Calculated properties

r2SCAN predicts that the Zr-Ir-Au compound Zr₅Ir₃Au₇ (I4mm) has a computed E_gap of 0.00 eV. r2SCAN gives gadolinium sesquioxide (Gd₂O₃) (R-3m) a computed E_gap of 3.99 eV. As measured, Gd2O3 (Ia-3) has a band gap of 5.3 eV (approximate). DD-r2SCANH with spin-orbit coupling gives Ag3Al5S9 (Cc) a computed E_gap of 3.61 eV. DD-RSH-CAM with spin-orbit coupling gives Zn4GeTe5 (I-4) a computed E_gap of 1.71 eV.